DFT results

## orthorhombic Sm3Fe2Ge7 (Cmmm, orthorhombic)
r²SCAN results
volume per atom: 19 Å³ per atom

## tetragonal Mg2VO4 (I41/amd, tetragonal)
r2SCAN+U results
volumetric mass density: 3.76 g/cc
formation energy with respect to competing phases: 43 meV atom⁻¹
experiment: Mg2VO4 (spinel, Fd-3m): density = 3.66 g/cm³ (X-ray density)

## Rb24Pb7RuF48 (P-1)
r²SCAN results
remark: the magnetic order is undecided
maximum on-site magnetic moment: 1.16 μ_B
saturation magnetization: 0.00 T

## monoclinic AgGeSiP3 (Cm, monoclinic), F interstitial defect
a hydrogen-like model (on r2SCAN's band mass) results
remark: a hydrogen-like estimate
acceptor level position above Ev: 0.04 eV
min(ET − EV, EC − ET) for the deepest defect level: 0.04 eV

## MnSiF6 (R-3), neutral Si vacancy, Si-rich
r²SCAN results
defect formation energy: 12.3 eV

## rhombohedral CrSe7F48 (R-3, rhombohedral)
HSE06+D3 results
heat of formation: -1.7 eV/atom

## BaMg2O3 (Immm)
r²SCAN results
total magnetic moment per atom: 0.0 Bohr magnetons per atom

## tetragonal Ti3ReTc2 (P4/mmm, tetragonal)
r²SCAN results
heat of formation: -0.5 eV/atom

## monoclinic ZrWO5 (C2/c, monoclinic)
DD-r2SCANH with spin-orbit coupling results
theoretical band-gap energy: 5.5 eV

## Mn3Co4Al (I4/mmm)
r2SCAN+rVV10 results
elongation of the Wulff shape: 1
flatness of the equilibrium crystal habit: 1.01
weighted surface energy γ̄ (Wulff shape): 2.722 J m⁻²
E_f of a 5 nm nanoparticle: -0.004 eV/atom
sphericity of the Wulff shape: 0.97

## Tl2MoO4 (C2)
HSE06 results
theoretical min. direct gap: 4.30 eV

## C3S2 (Cmce), (111) surface
r2SCAN+rVV10 results
surface energy per unit area: 0.1 J m⁻²

## orthorhombic Cd2AuAlS4 (Fmm2, orthorhombic)
DD-RSH-CAM with spin-orbit coupling results
theoretical bandgap difference (lowest direct − fundamental, DD-RSH-CAM): 0.57 eV

## Mn2Pd3 (I4/mmm), (001) surface
RPBE results
WF: 4.5 eV

## cubic thorium (Th) (Fm-3m, cubic)
r²SCAN results
G: 41 GPa
modulus of elasticity: 99 GPa
experiment: shear modulus = 27.8 GPa, Young's modulus = 71 GPa (298 K)

## monoclinic hafnium titanate (HfTiO4) (P2/c, monoclinic)
r2SCAN+U results
volumetric mass density: 7.23 g/cc
experiment: HfTiO4 (Pbcn): density = 7.21 g/cm³

## BaSrTi2O6 (I4mm)
G0W0 from r2SCAN results
bandgap calculated with G0W0: 3.56 eV
experiment: Ba0.5Sr0.5TiO3 (alloy, Pm-3m): optical gap = 3.2 eV (film, spin-coated at 8000 rpm on Si(100), annealed 850 C, reflectance Tauc plot)

## hexagonal dinickel phosphide (Ni2P) (P-62m, hexagonal)
r2SCAN+rVV10 results
volumetric mass density: 7.61 g/cc
energy of cohesion: 4.96 eV/atom
density of states at the Fermi level: 0.632 per eV per atom
experiment: density = 7.2 g/cm³ (pycnometry)

## hexagonal LaTaSi3 (P63/mmc, hexagonal), (11-20) surface plane
r²SCAN results
surface energy per unit area: 1.6 J m⁻²

## monoclinic CaYO2(O2) (Cm, monoclinic), (010) surface plane
HSE06, as a correction to r2SCAN+rVV10 results
ionisation energy calculated with HSE06: 6.06 eV
hybrid-functional (HSE06) electron affinity at the most stable facet: 4.01 eV

## monoclinic Cd4SiSe6 (Cc, monoclinic)
r2SCAN+rVV10 results
heat of formation: -0.7 eV/atom

## rhombohedral La3Rh2 (R-3, rhombohedral), (10-11) surface plane
r²SCAN results
WF: 2.8 eV

## hexagonal CaAu6Al4 (P-6m2, hexagonal)
r²SCAN results
total magnetic moment per atom: 0.0 Bohr magnetons per atom

## monoclinic Ce4Te3S4 (C2/m, monoclinic)
r2SCAN+rVV10 results
volumetric mass density: 5.21 g/cc
formation energy with respect to competing phases: 27 meV atom⁻¹
energy of cohesion: 5.38 eV/atom

## tetragonal TcGaSi (I4mm, tetragonal)
the study of doping limits (r2SCAN, against HSE06's band edges) results
n-type dopability limit below the conduction-band minimum (CBM): 0.22 eV
Fermi-level limit for hole doping, measured upward from the top of the valence band: 0.47 eV
larger of the n-type and p-type doping limits: 0.47 eV

## monoclinic SrRu3O9 (P21/m, monoclinic), (021) surface plane
RPBE results
RPBE adsorption energy of H2O: -0.62 eV

## tetragonal Ta4ReAs4 (I4/m, tetragonal)
r²SCAN results
incompressibility: 146 GPa

## Be7PbSn8As16 (I-4)
r2SCANh results
volume per atom: 23 Å³ per atom

## tetragonal Ba2SbH (P4/nmm, tetragonal)
r2SCAN+rVV10 results
electron band mass: 0.36 m_e

## Mg2Sn2AsP3 (C2)
r²SCAN results
high-frequency dielectric constant ε∞ (r2SCAN): 8.45

## monoclinic AsSe2 (C2, monoclinic)
HSE06 results
theoretical band-gap energy: 1.0 eV

## Y6Bi17RhO36 (P1), no spin
r²SCAN results
heat of formation: -1.8 eV/atom